Calculated properties

Crystal  Case  Method  B self-force constant (same in all directions) [eV/Å²]
AlSb (aluminum antimonide)  substitutional B on the Al site (BAl), neutral  PBEsol  8.5